First-principles data

With DFT (r2SCAN), we obtain for the 193Ir Mössbauer spectrum of Ga4Pd3IrY2 (P-4m2, #115) an Ir isomer shift δ (vs. Ir metal) of -0.09 mm/s. With DFT (r2SCAN), we obtain for the 193Ir Mössbauer spectrum of InIrSr (Pnma, #62) an Ir isomer shift δ (vs. Ir metal) of 0.82 mm/s. With DFT (r2SCAN), we obtain for the 193Ir Mössbauer spectrum of Ga2IrCa8 (C2/m, #12) an Ir isomer shift δ (vs. Ir metal) of 1.76 mm/s. With DFT (r2SCAN), we obtain for the 193Ir Mössbauer spectrum of IrIn3Sn (C2/m) an Ir isomer shift δ (vs. Ir metal) of -0.12 mm/s. Calculations on the 193Ir Mössbauer spectrum of Ni4Rh3Ir (C2/m) with DFT (r2SCAN) yield an Ir isomer shift δ (vs. Ir metal) of 0.67 mm/s. Calculations on the 193Ir Mössbauer spectrum of InIrZr2 (P4/mmm, #123) with DFT (r2SCAN) yield an Ir isomer shift δ (vs. Ir metal) of 1.26 mm/s. Calculations on the 193Ir Mössbauer spectrum of IrTi6Ge2 (P-62m, #189) with DFT (r2SCAN) yield an Ir isomer shift δ (vs. Ir metal) of 2.96 mm/s. With DFT (r2SCAN), we obtain for the 193Ir Mössbauer spectrum of CrRh9Ir2 (P4/mmm) an Ir isomer shift δ (vs. Ir metal) of 0.69 mm/s. With DFT (r2SCAN), we obtain for the 193Ir Mössbauer spectrum of IrNiTa (P6_3/mmc, #194) an Ir isomer shift δ (vs. Ir metal) of 0.91 mm/s. With DFT (r2SCAN), we obtain for the 193Ir Mössbauer spectrum of Al3Ir2NiSc3 (P-62m, #189) an Ir isomer shift δ (vs. Ir metal) of 2.10 mm/s. Calculations on the 193Ir Mössbauer spectrum of IrNi7 (Fm-3m, #225) with DFT (r2SCAN) yield an Ir isomer shift δ (vs. Ir metal) of 1.18 mm/s and a quadrupole splitting (QS) at the Ir site of 0.00 mm/s. With DFT (r2SCAN), we obtain for the 193Ir Mössbauer spectrum of Pt5IrNi4 (P4/mmm, #123) an Ir isomer shift δ (vs. Ir metal) of -0.43 mm/s. Calculations on the 193Ir Mössbauer spectrum of Ir2HfAl (P4/mmm) with DFT (r2SCAN) yield an Ir isomer shift δ (vs. Ir metal) of 0.39 mm/s. With DFT (r2SCAN), we obtain for the 193Ir Mössbauer spectrum of IrLuH3 (Cmcm, #63) an Ir isomer shift δ (vs. Ir metal) of 0.32 mm/s. Calculations on the 193Ir Mössbauer spectrum of RhIrGa2 (Fm-3m) with DFT (r2SCAN) yield an Ir isomer shift δ (vs. Ir metal) of -1.10 mm/s and a quadrupole splitting (QS) at the Ir site of 0.00 mm/s. Calculations on the 193Ir Mössbauer spectrum of CuIr3Ce2 (R-3m, #166) with DFT (r2SCAN) yield an Ir isomer shift δ (vs. Ir metal) of 1.12 mm/s.